Computed values

Fe2MoP12 (space group Pbcn, no. 60), H interstitial / DD-RSH-CAM / (+1/0) level relative to the valence band maximum: 0.52 eV / (+1/0) level's depth below the conduction band minimum: 0.01 eV
monoclinic HfO2 (space group P21/c), Nb on Hf's site next to interstitial H / DFT-HSE06 / (+2/+1) level relative to the valence band maximum: 3.52 eV / (+2/+1) level's depth below the conduction band minimum: 2.16 eV / (+1/0) level relative to the valence band maximum: 3.56 eV / (+1/0) level's depth below the conduction band minimum: 2.13 eV / (0/-1) level relative to the valence band maximum: 4.26 eV / (0/-1) level's depth below the conduction band minimum: 1.42 eV
InGa7O12 (space group P-1), Mg on In's site / r2SCAN with HSE06 band edges (remark: further charges may be stable) / (0/-1) level relative to the valence band maximum: 1.36 eV / (0/-1) level's depth below the conduction band minimum: 2.57 eV
GaInO4Zn (space group P2/m, no. 10), vacancy–Li complex (Va_Ga–Li_Zn), an ordered alloy / DFT-r2SCAN (remark: the host may rearrange around Li_Zn–v_Ga(-1); Li_Zn–v_Ga(-3) can rearrange into a lower defect; Li_Zn–v_Ga can rearrange into a lower defect) / (-1/-3) level relative to the valence band maximum: 1.02 eV